Computed values

At the PBEsol on HSE06 geometries level, substitutional Ir in silicon-I (charge 0, spin 1/2, about C3v symmetry, nucleus: Si with 4 Si at 2.36 Å, 7.79 Å from the atom with the most spin, mean of 3 alike) shows a net spin on the atom (in its Voronoi cell) of 0.008 electrons.